RuFeO₃ [R3c, #161] was studied in GAM (remark: doubtful: the cell isn't fully relaxed), where its DOS within ~0.2 eV of EF equals 0.491 states/eV per atom, its degree of spin polarisation around EF equals -85.35 % and its maximum spin magnetic moment on a single atom equals 3.864 μB.
SrNiPb₂ [Cmcm, #63] was studied in TM, where its DOS within ~0.2 eV of EF equals 0.620 states/eV per atom.
Within GGA-PBEsol, TiZrCN [R3m] (-2.4% uniaxial strain along [1-100]) is found to have a DOS within ~0.2 eV of EF of 0.299 states/eV per atom, an avg. Fermi velocity vF of 6.671 10⁵ m/s, an E_strain of 8.644 meV/atom and a uniaxial stress (+ tensile, − compressive) of -10.64 GPa.
Within optB88-vdW, CdSn4S2Te3 [I4/mmm] is found to have a DOS within ~0.2 eV of EF of 0.260 states/eV per atom.
Within MS-PBEl, Ta₄Pt₅Pd [P4/mmm, #123] (uniaxial strain ∥ [100]: +4.5%) is found to have a DOS within ~0.2 eV of EF of 0.750 states/eV per atom.
ZrMo₂SiC₄ [P3m1, #156] (biaxially strained by +0.5% in the (112̄0) plane) was studied in r²SCAN, where its DOS within ~0.2 eV of EF equals 0.323 states/eV per atom, its E_strain equals 0.552 meV/atom and its average in-plane stress (tensile positive) equals 1.441 GPa.
Within rSCAN, RuNi₂Si₂ [I4/mmm, #139] is found to have a DOS within ~0.2 eV of EF of 0.416 states/eV per atom.
Within HSE, Sc₃TiSn₂N₂ [P3m1, #156] is found to have a DOS within ~0.2 eV of EF of 0.309 states/eV per atom, an isotropic shear modulus μ (Hill approximation) of 89.56 GPa, an E_Hill of 218.3 GPa, a C11 of 251.9 GPa, a C12 of 75.10 GPa and a C13 of 60.66 GPa.
SrPd5Ge2 [Immm] (+3.6% biaxial strain in the (001) plane, other dimensions held) was studied in r²SCAN, where its DOS within ~0.2 eV of EF equals 0.431 states/eV per atom, its E_strain equals 34.18 meV/atom and its average in-plane stress (tensile positive) equals 7.807 GPa.
Within r²SCAN, ordered ScNbFeSi₀.₅Ge₁.₅ [Cm, #8] is found to have a DOS within ~0.2 eV of EF of 0.645 states/eV per atom.
Within LDA, Sc₄AgNi₂Mg [R3̄m, #166] is found to have a DOS within ~0.2 eV of EF of 0.828 states/eV per atom.
Li2BaCd2Ge2 [R-3m] was studied in r²SCAN, where its DOS within ~0.2 eV of EF equals 0.219 states/eV per atom.
Within GGA-PBEsol, TiNbRu₄Co₂ [Pmm2, #25] is found to have a DOS within ~0.2 eV of EF of 1.182 states/eV per atom.
MoZrN₂ [P6̄m2, #187] was studied in r2SCAN+SOC, where its DOS within ~0.2 eV of EF equals 0.398 states/eV per atom.
NiAg₆ [I4/mmm, #139] was studied in HISS, where its DOS within ~0.2 eV of EF equals 0.232 states/eV per atom.
Within N12, SrRhIrGe₂ [I4̄m2, #119] (biaxially strained by +0.5% in the (110) plane) is found to have a DOS within ~0.2 eV of EF of 0.304 states/eV per atom, an E_strain of 0.499 meV/atom and an average in-plane stress (tensile positive) of 1.125 GPa.
Within SCAN, SrNiRuGe₂ [I4̄m2, #119] (biaxially strained by -0.8% in the (100) plane) is found to have a DOS within ~0.2 eV of EF of 0.323 states/eV per atom.
Within LDA, Rb3CrTe4 [I-43m] is found to have a DOS within ~0.2 eV of EF of 0.544 states/eV per atom, a degree of spin polarisation around EF of 99.61 % and a maximum spin magnetic moment on a single atom of 1.378 μB.
Within HSE, Sr₂Pd₃Ag₄ [Fmmm, #69] is found to have a DOS within ~0.2 eV of EF of 0.229 states/eV per atom.
MoCo₅ [Cmmm, #65] (biaxially strained by -1.5% in the (100) plane) was studied in r²SCAN, where its DOS within ~0.2 eV of EF equals 0.924 states/eV per atom, its degree of spin polarisation around EF equals -32.00 %, its maximum spin magnetic moment on a single atom equals 1.717 μB, its E_strain equals 4.335 meV/atom and its average in-plane stress (tensile positive) equals -4.048 GPa.
Sr₂MgAl₃ [Cm, #8] was studied in r2SCAN+SOC, where its DOS within ~0.2 eV of EF equals 0.428 states/eV per atom.
Within GGA-PBEsol, NbCoGa [P-62m] (on the lattice of NbCoSn) is found to have a DOS within ~0.2 eV of EF of 0.887 states/eV per atom.
Sc4SnSbTe2 [P2/m] (on the lattice of Sc4SnAsTe2) was studied in GGA-PBEsol, where its DOS within ~0.2 eV of EF equals 0.333 states/eV per atom.
NiCuAl2 [P4/mmm] (-1% biaxial strain in the (001) plane) was studied in GGA-PBEsol, where its DOS within ~0.2 eV of EF equals 0.227 states/eV per atom, its avg. Fermi velocity vF equals 8.959 10⁵ m/s and its E_strain equals 1.403 meV/atom.